Relaxed structures from a DFT study of interstitial Li at the threading screw (c-type) dislocation in AlN (P63mc)

They can include metastable forms and reference structures, such as a clean host or a free molecule. Learned potentials proposed many of the starting structures, and made any amorphous part.

The defect in the dipole's cell (Al336LiN336, charge -1), relaxed in r2SCAN:
673
Lattice="17.0646 -18.8737 2.4891 20.2065 18.8737 -2.4891 0 0 9.9566" pbc="T T T"
N 26.647 11.69 -1.417
N 17.377 11.676 -1.303
N 15.832 14.342 -1.26
N 20.464 11.692 -1.191
N 23.557 11.699 -1.23
N 18.914 14.403 -1.068
Al 14.233 9.888 -1.004
N 22.013 14.404 -1.03
Al 26.672 9.885 -0.88
Al 15.804 7.222 -0.818
Al 25.115 7.197 -0.77
Al 17.354 9.884 -0.75
Al 15.794 12.551 -0.788
N 20.453 17.106 -0.764
Al 23.563 9.891 -0.693
Al 25.122 12.581 -0.669
Al 17.351 4.503 -0.563
Al 23.571 4.497 -0.561
Al 18.904 7.189 -0.649
Al 22.011 7.191 -0.634
Al 20.457 9.887 -0.647
Al 18.903 12.584 -0.599
Al 22.011 12.585 -0.56
Al 20.458 4.494 -0.486
Al 17.34 15.271 -0.466
Al 20.455 15.276 -0.36
N 34.343 1.806 -0.216
N 4.912 4.508 -0.095
Al 1.794 0.885 0.112
Al 4.896 0.886 0.106
N 7.98 4.618 0.106
Al 14.115 -0.919 0.195
Al 35.941 0.881 0.166
N 31.088 1.78 0.202
N 9.335 2.078 0.181
N 32.833 4.512 0.225
Al 7.941 0.931 0.261
Al 32.764 0.87 0.33
N 9.599 7.214 0.411
Al 15.767 -3.577 0.489
Al 25.048 -3.596 0.499
Al 29.669 -1.4 0.533
Al 6.453 3.599 0.493
N 11.069 -4.496 0.603
N 11.159 4.508 0.595
N 29.707 4.539 0.648
N 11.159 9.915 0.557
N 29.768 -4.54 0.704
Al 11.065 1.505 0.676
Al 12.666 -3.523 0.824
Al 7.98 6.354 0.816
N 12.709 7.212 0.769
Al 26.582 -6.365 0.903
Al 28.066 -3.854 0.88
Al 31.299 3.574 0.921
Al 9.448 3.775 0.891
N 28.185 7.212 0.86
N 14.255 9.918 0.897
N 12.874 1.965 1.038
N 26.633 9.889 1.02
N 7.982 -4.48 1.062
N 31.408 -1.91 1.061
N 28.119 1.881 1.073
N 26.585 4.543 1.06
N 14.282 4.557 1.098
N 15.816 7.216 1.083
N 25.071 7.211 1.127
N 17.363 9.901 1.147
N 15.813 12.611 1.103
Al 11.134 -6.281 1.18
N 9.565 -1.733 1.232
Al 11.12 6.31 1.175
N 23.54 9.905 1.207
N 25.095 12.602 1.233
Al 9.574 -8.986 1.316
Al 29.742 -6.302 1.309
N 17.346 4.475 1.337
N 23.528 4.494 1.342
Al 29.778 6.303 1.27
N 18.902 7.183 1.251
N 21.99 7.192 1.267
Al 12.674 9.01 1.331
N 20.452 9.896 1.253
N 18.914 12.604 1.3
N 22.003 12.604 1.339
N 4.907 -4.471 1.357
N 20.441 4.474 1.416
N 17.382 15.313 1.426
Al 9.568 -3.615 1.518
N 6.433 -1.771 1.54
N 25.052 1.822 1.494
Al 28.178 3.683 1.496
Al 28.222 8.991 1.458
Al 14.219 11.72 1.498
N 20.464 15.303 1.538
Al 8.019 -6.296 1.554
N 15.77 1.75 1.573
N 21.984 1.772 1.641
Al 12.706 3.685 1.561
Al 14.237 6.349 1.58
Al 26.651 6.324 1.61
Al 15.786 9.015 1.633
Al 31.314 -3.606 1.659
N 3.354 -1.768 1.687
N 34.383 -1.753 1.685
N 18.88 1.768 1.652
Al 25.104 8.994 1.709
Al 26.656 11.657 1.667
Al 29.569 1.054 1.769
Al 17.337 6.298 1.812
Al 23.552 6.301 1.837
Al 18.896 8.988 1.805
Al 22.003 8.991 1.832
Al 17.343 11.692 1.771
Al 23.558 11.687 1.848
Al 15.777 14.41 1.776
Al 6.472 -3.606 1.926
N 26.305 -0.817 1.893
Al 15.775 3.609 1.911
Al 25.103 3.633 1.91
Al 20.448 6.291 1.901
Al 20.452 11.685 1.886
N 17.294 -0.929 1.979
N 20.399 -0.925 1.956
N 23.456 -0.926 1.967
N 1.795 0.926 2.013
N 4.901 0.933 2.011
Al 18.899 14.378 2.013
Al 22.01 14.378 2.048
Al 3.361 -3.599 2.092
N 14.092 -0.973 2.115
N 29.256 -0.67 2.101
N 7.947 0.945 2.126
N 35.945 0.931 2.061
Al 26.607 0.972 2.094
Al 18.888 3.6 2.06
Al 22.001 3.601 2.056
N 18.865 -3.614 2.247
Al 27.845 -1.736 2.211
Al 7.883 -0.882 2.235
Al 10.671 -0.709 2.21
Al 14.14 0.949 2.184
N 32.764 0.953 2.239
N 18.864 -14.378 2.348
N 21.972 -3.618 2.256
Al 32.737 -0.966 2.341
Al 17.32 0.911 2.324
Al 20.438 0.91 2.341
Al 23.55 0.919 2.297
Al 20.465 17.071 2.308
N 15.74 -14.378 2.446
N 20.426 -6.3 2.433
N 15.751 -3.616 2.384
N 25.077 -3.595 2.401
Al 1.798 -0.909 2.4
Al 4.894 -0.909 2.352
Al 35.947 -0.91 2.41
N 10.977 1.008 2.44
N 6.472 3.623 2.398
N 17.313 -11.69 2.525
N 20.424 -11.681 2.493
N 18.872 -8.992 2.522
N 17.317 -6.3 2.489
N 23.543 -6.302 2.528
N 23.523 -11.645 2.613
N 15.767 -9 2.636
N 21.98 -8.98 2.555
Al 18.859 -1.782 2.649
N 14.202 -11.674 2.701
N 25.103 -8.986 2.742
N 14.21 -6.334 2.691
N 12.639 -3.676 2.729
Al 15.739 -1.766 2.722
Al 21.947 -1.783 2.653
Al 24.992 -1.748 2.747
Al 3.348 1.782 2.693
N 8.025 6.328 2.716
N 26.651 -6.286 2.799
N 28.133 -3.52 2.762
Al 6.433 1.787 2.787
Al 34.387 1.759 2.832
N 9.553 3.7 2.751
N 31.319 3.736 2.801
Al 17.31 -15.298 2.897
Al 20.417 -15.295 2.871
N 12.647 -8.984 2.888
Al 20.423 -4.481 2.9
Al 18.872 -12.6 3.045
N 11.084 -11.664 2.995
Al 17.325 -4.479 2.96
Al 23.526 -4.478 2.977
Al 4.904 4.485 2.979
Al 14.2 -15.303 3.072
Al 15.769 -12.601 3.148
Al 21.969 -12.586 3.09
Al 17.331 -9.901 3.15
Al 20.425 -9.889 3.112
Al 18.879 -7.187 3.068
Al 21.975 -7.177 3.094
N 11.088 -6.295 3.081
Al 9.493 1.855 3.056
N 11.16 6.28 3.075
Al 23.516 -9.865 3.229
N 9.538 -8.979 3.214
Al 15.79 -7.205 3.194
N 29.773 -6.2 3.208
Al 14.243 -4.535 3.175
Al 7.975 4.525 3.237
N 29.742 6.322 3.169
N 12.714 8.972 3.231
Al 14.23 -9.89 3.33
Al 25.077 -7.18 3.281
Al 26.619 -4.455 3.273
Al 12.727 -1.954 3.315
Al 32.903 4.553 3.284
Al 12.67 -12.583 3.389
N 9.427 -3.719 3.387
Al 31.401 1.997 3.384
N 28.078 3.775 3.38
N 28.194 9.003 3.357
N 14.284 11.661 3.394
Al 26.639 -9.864 3.483
Al 12.682 -7.198 3.479
N 7.96 -6.322 3.454
N 12.674 3.528 3.458
N 14.253 6.273 3.475
N 26.605 6.349 3.511
Al 9.566 7.195 3.48
N 15.816 8.972 3.531
Al 11.125 -9.888 3.623
Al 28.196 -7.15 3.6
N 31.352 -3.424 3.586
N 29.666 1.468 3.569
N 25.082 9.005 3.609
Al 11.128 9.888 3.635
N 26.64 11.678 3.567
Al 11.104 -4.51 3.669
Al 11.077 4.5 3.692
Al 29.762 4.511 3.726
N 17.353 6.266 3.711
N 23.537 6.28 3.74
N 18.916 8.968 3.704
N 22.003 8.984 3.733
N 17.39 11.661 3.665
N 23.555 11.703 3.749
N 15.891 14.338 3.661
Al 9.57 -7.203 3.838
Al 29.726 -4.354 3.804
N 6.434 -3.571 3.835
N 10.966 -1.366 3.803
N 15.791 3.563 3.802
N 25.079 3.579 3.819
N 20.45 6.268 3.801
N 20.468 11.688 3.787
Al 12.666 7.191 3.858
Al 28.218 7.206 3.931
N 18.935 14.39 3.914
N 22.023 14.404 3.949
N 3.347 -3.569 3.992
Li 29.273 -0.448 3.979
N 26.637 0.869 3.955
N 18.892 3.57 3.959
N 21.99 3.566 3.957
Al 14.235 9.878 3.975
N 7.907 -0.864 4.081
N 14.133 0.868 4.099
Al 28.031 2.057 4.126
Al 26.664 9.881 4.103
Al 7.971 -4.591 4.178
Al 9.29 -2.051 4.212
N 17.318 0.877 4.217
N 20.442 0.876 4.241
N 23.555 0.864 4.201
Al 14.205 4.489 4.152
Al 26.617 4.59 4.189
Al 15.783 7.188 4.16
Al 25.092 7.221 4.214
Al 17.352 9.87 4.224
Al 15.818 12.545 4.166
N 20.495 17.106 4.211
N 1.81 -0.875 4.297
N 4.888 -0.874 4.251
N 35.997 -0.866 4.301
N 32.911 -0.835 4.267
Al 12.473 1.771 4.26
Al 18.895 7.181 4.327
Al 22.001 7.19 4.346
Al 20.454 9.883 4.33
Al 23.556 9.898 4.287
Al 25.122 12.585 4.31
Al 4.906 -4.5 4.436
Al 17.324 4.491 4.413
Al 23.554 4.493 4.423
Al 18.909 12.574 4.38
Al 22.013 12.586 4.419
N 18.899 -1.812 4.548
Al 20.447 4.489 4.492
Al 17.369 15.263 4.509
N 15.81 -1.822 4.616
N 22.022 -1.816 4.552
N 3.38 1.81 4.593
Al 15.719 1.804 4.594
Al 25.15 1.773 4.598
Al 20.47 15.276 4.614
Al 6.437 -1.806 4.677
N 25.206 -1.827 4.659
Al 34.433 -1.801 4.73
Al 31.325 -1.661 4.731
N 6.517 1.81 4.688
Al 18.88 1.803 4.721
Al 22.013 1.796 4.719
N 34.447 1.831 4.729
N 17.312 -15.263 4.797
N 20.425 -15.262 4.771
N 20.446 -4.501 4.801
Al 3.355 -1.806 4.772
N 18.877 -12.58 4.945
N 17.334 -4.506 4.859
N 23.577 -4.508 4.881
N 9.699 1.856 4.913
N 4.936 4.496 4.882
N 14.196 -15.259 4.967
N 15.762 -12.575 5.048
N 21.986 -12.571 4.991
N 17.33 -9.897 5.05
N 20.435 -9.885 5.013
N 18.885 -7.196 4.969
N 21.997 -7.19 4.995
Al 20.458 -0.886 5.033
N 23.544 -9.875 5.127
N 15.79 -7.224 5.092
N 14.27 -4.611 5.07
N 12.918 -2.071 5.147
Al 17.356 -0.882 5.051
Al 23.594 -0.886 5.052
Al 1.818 0.886 5.091
Al 4.934 0.882 5.094
Al 35.991 0.885 5.145
N 8.056 4.513 5.127
Al 17.302 -17.095 5.206
N 14.215 -9.871 5.229
N 25.118 -7.2 5.176
N 26.743 -4.511 5.171
Al 14.313 -0.924 5.222
Al 8.127 0.924 5.19
N 31.55 2.097 5.209
N 32.902 4.617 5.186
N 12.663 -12.522 5.281
Al 18.895 -3.578 5.326
Al 22.004 -3.583 5.332
Al 26.872 -1.095 5.26
Al 32.927 0.927 5.336
Al 18.87 -14.398 5.426
N 26.672 -9.888 5.381
N 12.653 -7.198 5.381
Al 15.797 -3.593 5.45
N 28.592 -1.826 5.429
N 9.609 7.187 5.378
Al 15.768 -14.399 5.524
N 11.096 -9.875 5.522
N 28.248 -7.207 5.496
Al 20.437 -6.278 5.511
Al 25.128 -3.607 5.49
Al 6.476 3.579 5.486
N 11.155 9.865 5.534
Al 17.331 -11.699 5.602
Al 20.424 -11.69 5.571
Al 18.883 -8.987 5.599
Al 21.976 -8.977 5.635
Al 17.343 -6.285 5.563
Al 23.541 -6.283 5.611
N 11.093 -4.496 5.568
N 11.18 4.499 5.585
N 29.744 4.528 5.634
Al 23.513 -11.67 5.699
Al 15.798 -9 5.716
N 9.542 -7.191 5.738
N 29.87 -4.529 5.707
Al 11.19 -1.493 5.651
Al 29.905 1.289 5.665
Al 14.24 -11.668 5.777
Al 25.084 -8.986 5.817
Al 14.271 -6.345 5.784
Al 9.58 3.529 5.811
Al 8.016 6.291 5.786
N 12.708 7.184 5.755
N 28.187 7.219 5.832
Al 26.654 -6.295 5.862
Al 12.804 -3.767 5.858
N 14.268 9.866 5.875
Al 12.682 -8.99 5.966
Al 28.279 -3.585 5.982
N 9.381 -1.954 6.023
N 28.067 1.915 5.954
Al 31.417 3.74 5.972
N 14.273 4.485 6.035
N 26.645 9.908 6.002
Al 11.127 -11.672 6.08
Al 11.133 -6.297 6.146
N 7.972 -4.544 6.082
N 26.62 4.544 6.088
N 15.816 7.181 6.056
N 25.081 7.213 6.113
N 17.378 9.862 6.123
N 15.86 12.514 6.069
N 12.691 1.742 6.198
Al 11.116 6.283 6.165
Al 29.777 6.31 6.233
N 18.91 7.171 6.229
N 21.999 7.184 6.247
N 20.46 9.889 6.232
N 23.547 9.908 6.187
N 25.107 12.613 6.209
Al 9.576 -8.987 6.292
Al 29.759 -6.305 6.28
N 4.909 -4.465 6.335
N 17.351 4.473 6.316
N 23.546 4.472 6.322
Al 12.677 8.981 6.309
N 18.925 12.589 6.282
N 22.012 12.605 6.318
N 20.453 4.467 6.394
Al 28.229 8.999 6.436
N 17.381 15.283 6.417
Al 9.549 -3.674 6.542
N 25.125 1.734 6.505
N 15.821 1.775 6.497
Al 12.685 3.622 6.491
Al 28.214 3.638 6.517
Al 14.234 6.298 6.535
Al 14.245 11.655 6.469
N 20.475 15.302 6.514
Al 8.015 -6.336 6.556
N 31.571 -1.879 6.572
N 34.521 -1.777 6.627
N 6.486 -1.741 6.573
N 18.903 1.768 6.623
N 22.013 1.759 6.622
Al 26.664 6.329 6.603
Al 15.794 8.981 6.607
Al 26.679 11.689 6.644
Al 31.387 -3.709 6.673
N 3.38 -1.763 6.673
Al 25.114 9.002 6.69
Al 17.343 6.291 6.79
Al 23.564 6.289 6.814
Al 18.91 8.972 6.785
Al 22.013 8.986 6.81
Al 17.373 11.642 6.752
Al 23.571 11.692 6.826
Al 15.854 14.258 6.799
Al 6.48 -3.601 6.905
N 20.442 -0.928 6.932
N 23.547 -0.949 6.936
Al 30.022 -0.824 6.89
Al 15.784 3.61 6.888
Al 25.127 3.589 6.87
Al 20.457 6.284 6.879
Al 20.465 11.679 6.865
N 17.346 -0.929 6.956
N 1.822 0.928 6.993
N 4.945 0.935 6.99
Al 18.898 3.598 7.034
Al 22.013 3.591 7.036
Al 18.917 14.37 6.988
Al 22.023 14.38 7.026
N 17.33 -17.059 7.106
Al 3.37 -3.596 7.075
N 14.306 -0.936 7.086
Al 26.734 0.906 7.107
N 35.982 0.931 7.052
N 8.153 0.981 7.111
N 18.884 -3.614 7.226
N 21.994 -3.627 7.231
N 26.691 -1.031 7.161
Al 8.117 -0.942 7.179
Al 11.572 0.731 7.176
Al 14.366 0.89 7.196
N 32.898 0.941 7.208
N 18.88 -14.377 7.326
Al 4.937 -0.906 7.335
Al 33.027 -0.894 7.326
Al 17.36 0.912 7.297
Al 20.459 0.907 7.317
Al 23.579 0.897 7.283
Al 20.476 17.066 7.294
N 15.766 -14.363 7.424
N 20.433 -6.305 7.411
N 25.105 -3.675 7.376
N 15.776 -3.618 7.356
N 11.283 -0.986 7.407
Al 1.828 -0.906 7.381
Al 36.015 -0.911 7.399
N 6.493 3.619 7.382
N 17.324 -11.684 7.503
N 20.434 -11.688 7.472
N 18.878 -8.994 7.5
N 21.985 -8.996 7.534
N 17.327 -6.301 7.464
N 23.542 -6.323 7.51
N 23.543 -11.685 7.595
N 15.777 -8.988 7.616
Al 18.893 -1.783 7.629
Al 21.987 -1.79 7.622
N 29.769 0.98 7.619
N 14.225 -11.639 7.677
N 25.099 -9.021 7.713
N 14.227 -6.319 7.684
N 12.698 -3.689 7.717
Al 15.815 -1.783 7.742
Al 25.065 -1.819 7.686
Al 3.374 1.783 7.668
Al 6.504 1.77 7.723
N 9.608 3.683 7.716
N 8.035 6.336 7.679
Al 20.433 -15.297 7.848
N 26.649 -6.38 7.752
Al 34.418 1.781 7.835
Al 17.326 -15.294 7.875
N 12.651 -8.972 7.866
Al 17.34 -4.484 7.935
Al 20.434 -4.485 7.878
N 28.212 -3.793 7.858
N 31.322 3.642 7.858
Al 14.224 -15.281 8.034
Al 18.879 -12.6 8.024
N 11.094 -11.648 7.982
Al 18.884 -7.189 8.047
N 11.092 -6.269 8.047
Al 23.526 -4.5 7.965
Al 12.758 -1.844 8.019
Al 4.915 4.477 7.961
Al 15.779 -12.589 8.124
Al 21.978 -12.6 8.071
Al 17.336 -9.898 8.13
Al 20.427 -9.896 8.091
Al 21.974 -7.192 8.074
N 11.162 6.3 8.067
N 29.741 6.3 8.133
Al 23.52 -9.897 8.204
N 9.541 -8.96 8.193
Al 15.801 -7.198 8.181
Al 25.066 -7.225 8.249
N 29.786 -6.352 8.179
Al 26.591 -4.589 8.23
Al 14.273 -4.518 8.202
Al 31.277 1.775 8.187
Al 8.003 4.537 8.166
N 12.711 8.984 8.209
Al 14.239 -9.87 8.312
Al 28.13 -2.02 8.294
Al 9.518 1.96 8.303
Al 32.902 4.502 8.293
N 28.197 8.993 8.335
Al 12.703 -12.53 8.377
N 9.58 -3.515 8.44
N 28.194 3.567 8.411
N 12.823 3.727 8.361
N 14.291 6.33 8.436
N 14.267 11.671 8.374
Al 26.632 -9.898 8.459
Al 12.685 -7.185 8.452
N 8 -6.263 8.451
N 31.441 -3.831 8.527
N 26.643 6.296 8.496
Al 9.566 7.197 8.465
N 15.822 8.994 8.509
Al 11.127 -9.873 8.604
Al 28.184 -7.216 8.58
N 25.096 8.993 8.587
Al 11.121 9.885 8.614
Al 11.176 -4.49 8.666
N 29.842 -1.437 8.666
Al 11.146 4.513 8.651
Al 29.787 4.504 8.713
N 17.364 6.278 8.693
N 23.547 6.277 8.713
N 18.917 8.976 8.686
N 22.006 8.985 8.71
Al 9.587 -7.183 8.829
Al 29.772 -4.571 8.768
N 6.464 -3.556 8.796
N 11.282 1.379 8.778
N 15.819 3.578 8.798
N 25.089 3.571 8.764
N 20.457 6.272 8.779
Al 12.681 7.208 8.824
N 18.908 3.573 8.934
N 22.001 3.57 8.935
Al 28.229 7.195 8.918
N 3.365 -3.568 8.973
N 14.342 0.871 9.043
N 26.687 0.866 9.016
Al 8.052 -4.482 9.136
Al 31.541 -2.058 9.132
N 8.124 -0.86 9.094
Al 28.392 1.766 9.088
Al 26.675 4.499 9.132
N 4.941 -0.872 9.227
N 32.971 -0.87 9.172
N 17.365 0.878 9.197
N 20.451 0.877 9.217
N 23.558 0.866 9.179
Al 12.96 2.058 9.182
Al 14.283 4.596 9.15
Al 9.788 -1.763 9.254
N 1.823 -0.878 9.28
N 35.999 -0.882 9.299
Al 4.935 -4.489 9.411
N 18.851 -1.812 9.529
N 21.944 -1.824 9.518
N 24.979 -1.874 9.552
Al 6.541 -1.798 9.593
N 15.723 -1.807 9.643
N 3.349 1.812 9.567
N 6.44 1.827 9.619
Al 15.818 1.811 9.633
Al 25.15 1.826 9.558
N 20.437 -15.262 9.748
Al 3.386 -1.803 9.743
Al 34.434 -1.814 9.744
Al 18.905 1.809 9.707
Al 22.016 1.804 9.697
N 17.322 -15.26 9.776
N 17.301 -4.5 9.838
N 20.415 -4.506 9.778
N 14.208 -15.256 9.938
N 18.876 -12.578 9.924
N 18.868 -7.195 9.948
N 23.518 -4.526 9.863
N 12.542 -1.851 9.877
N 15.762 -12.572 10.026
N 21.987 -12.579 9.971
N 17.319 -9.889 10.03
N 20.427 -9.889 9.992
N 21.975 -7.2 9.973
Al 17.306 -0.878 10.041
Al 20.41 -0.884 10.013
Al 23.483 -0.891 10.024
Al 26.447 -0.858 10.006
N 23.531 -9.89 10.102
N 15.761 -7.198 10.078
N 25.072 -7.248 10.149
N 26.556 -4.656 10.118
N 14.186 -4.512 10.093
Al 17.324 -17.09 10.187
N 14.206 -9.875 10.211
N 27.87 -2.108 10.189
N 12.656 -12.556 10.276
Al 18.868 -3.578 10.304
Al 21.964 -3.584 10.312
Al 18.876 -14.396 10.404
N 26.662 -9.893 10.362
N 12.637 -7.191 10.35
Al 15.772 -14.394 10.499
Al 20.424 -11.692 10.549
N 11.093 -9.878 10.502
N 28.214 -7.213 10.487
Al 17.327 -6.279 10.546
Al 20.421 -6.28 10.489
Al 17.327 -11.695 10.581
Al 18.876 -8.987 10.579
Al 21.969 -8.983 10.612
Al 23.517 -6.294 10.584
Al 23.514 -11.678 10.67
Al 15.783 -8.988 10.696
N 9.544 -7.185 10.725
Al 14.233 -11.678 10.761
Al 25.064 -9.01 10.798
Al 14.228 -6.292 10.756
Al 12.676 -8.983 10.945
Al 11.123 -11.68 11.053
N 17.294 -17.064 12.088
